First-principles data

compound, space group, system, functional, remark, E_surf [J/m^2], expt.
rock-salt AgBr, Fm-3m, "(001) surface, 5.8 Å film", PBE+D3(BJ), -, 0.31, -
ordered In0.8Ga0.2P0.4As0.6, Imm2, "(100) surface, 6.4 Å film", r2SCAN, doubtful: it includes the strain energy of another functional's geometry, 0.69, -
Heusler TiRu2Al, Fm-3m, "(110) surface, 4.3 Å film", LDA, doubtful: it includes the strain energy of another functional's geometry, 2.72, -
rutile TiO2, P42/mnm, "(100) surface, 6.9 Å film", rSCAN, doubtful: it includes the strain energy of another functional's geometry, 1.07, "TiO2 (rutile, P42/mnm): mean surface energy 2.2 J/m² (anhydrous surface)"
Ga5N2P2As, R3m, "(11-20) surface, 7.2 Å film", LDA, -, 0.54, -
InGa4As5, Imm2, "(100) surface, 6.2 Å film", LDA, -, 0.80, -
InGaSb2, P3m1, "(11-20) surface, 6.7 Å film", SevenNet-0 (machine-learned potential), -, 0.29, -
AlGa5As6, Cm, "(010) surface, 6.1 Å film", PET-OMat-S (machine-learned potential), -, 0.58, -
VTaNbC3, Imm2, "(010) surface, 6.6 Å film", PET-MAD-S 1.6 (machine-learned potential), -, 1.58, -
InGa2SbAs2, P3m1, "(11-20) surface, 8.4 Å film", LDA, -, 0.63, -
ZrS, P63/mmc, "(10-10) surface, 11.6 Å film", r²SCAN+SOC, doubtful: it includes the strain energy of another functional's geometry, 1.18, -
CoPtGeSi, P2_1, "(001) surface, 5.5 Å film", revPBE, doubtful: it includes the strain energy of another functional's geometry, 0.83, -
ordered In0.75Ga0.25N, Cm, "(010) surface, 7.0 Å film", PET-OMat-S (machine-learned potential), -, 1.24, -
half-Heusler TiNiSn, F-43m, "(110) surface, 10.4 Å film", MACE-MPA-0+D3(BJ) (machine-learned potential), -, 2.14, -
TaTe4, P4/mcc, "(100) surface, 13.0 Å film", PBEsol, -, 0.16, -
ε-Ti2N, -, "(100) surface, 12.4 Å film", PBEsol, doubtful: it includes the strain energy of another functional's geometry, 3.32, -
HgIn, R-3m, "(11-20) surface, 7.4 Å film", PBE, -, 0.27, -
AlN, F-43m, "(110) surface, 4.6 Å film", PET-OMat-S (machine-learned potential), -, 2.35, -
cubic BaF2, Fm-3m, "(111) surface, 7.2 Å film", PBE, -, 0.27, "surface energy 0.28 J/m² (single crystal, (111) face, low temperature, cleavage)"
Zr2Ti3N5, C2/m, "(100) surface, 13.5 Å film", PBE, -, 2.54, -
tetragonal WSi2, I4/mmm, "(001) surface, 11.7 Å film", PBE, doubtful: it includes the strain energy of another functional's geometry, 2.52, -
PtPdSi2, P2_1/m, "(010) surface, 3.6 Å film", rev-vdW-DF2, doubtful: it includes the strain energy of another functional's geometry, 1.38, -
ordered CuIn0.5Al0.5O2, P-3m1, "(10-10) surface, 5.4 Å film", r²SCAN+rVV10, -, 0.93, -
Al2GaP2As, P3m1, "(11-20) surface, 3.9 Å film", PBE+D3(BJ), doubtful: it includes the strain energy of another functional's geometry, 0.86, -
ordered Hg0.5Zn0.5O, P3m1, "(11-20) surface, 10.0 Å film", PBEsol, -, 0.35, -
α-PbO2-type GeO2, Pbcn, "(100) surface, 6.5 Å film", PBE+D3(BJ), doubtful: it includes the strain energy of another functional's geometry, 2.10, -
ordered Cd0.5Zn0.5S0.5Se0.5, R3m, "(11-20) surface, 6.0 Å film", PET-OMat-S (machine-learned potential), -, 0.26, -
ordered NiGe0.5Si0.5, P2_1/m, "(010) surface, 6.8 Å film", WC, doubtful: it includes the strain energy of another functional's geometry, 1.95, -
HfTiSi4, Amm2, "(010) surface, 7.2 Å film", PBEsol, -, 2.17, -
AgCuBr2, R3m, "(11-20) surface, 4.2 Å film", PET-MAD-S 1.6 (machine-learned potential), -, 0.11, -
gamma-Y2Si2O7, P21/c, "(010) surface, 5.4 Å film", AM05, doubtful: it includes the strain energy of another functional's geometry, 1.17, -
Li4Ag2PbBi, R3m, "(11-20) surface, 7.1 Å film", PBEsol, -, 0.66, -